DFT results

According to DFT (r2SCAN), the Σ3 [1-10](112) symmetric tilt grain boundary in RuAl of CsCl type, doped with B on an interstitial site (minimum-energy interstitial configuration, one solute per 0.87 nm²) (remark: not checked against measurements; the host has moments that may be an artifact) has a segregation energy, E_seg, with the solute at an interstitial site in bulk RuAl as reference (negative for attraction) of -1.34 eV.